Simulation summary

H_i near the a-HfO2/a-SiO2 interface, amorphous HfO2 layer, 1.8 Å away from interface 1, bonded to 1 oxygen when the charge is +1 and to 2 hafnium when it is -1 by TASK (remark: one site in one model; shallow levels aren't counted; its depth differs with its charge) => stable charge with the Fermi level at the VBM of amorphous HfO2 1 e, stable charge with the Fermi level at the CBM of amorphous HfO2 -1 e
V_O defect in the interface region of a-HfO2 on a-Al2O3, layer: amorphous Al2O3, distance from interface 1: 5.0 Å, bonded atoms: 3 Al by TASK (remark: one site in one model; shallow levels aren't counted; includes a wider rearrangement of the stack; a lower state of another sort isn't counted; a lower structure may be missing) => stable charge with the Fermi level at the VBM of amorphous HfO2 2 e, stable charge with the Fermi level at the CBM of amorphous HfO2 0.00 e